Simulation summary

copper on the gallium site with added hydrogen near the interface of a-Al2O3 on a-InGaZnO4, distance from interface 1 into the amorphous InGaZnO4: 1.9 Å | hybrid DFT (HSE06) (remark: one site in one model; one charge is only metastable; the glass itself may hold the carrier; this method missed its lab check) | thermodynamic transition level ε(0/-1) relative to the valence band maximum of amorphous InGaZnO4 2.96 eV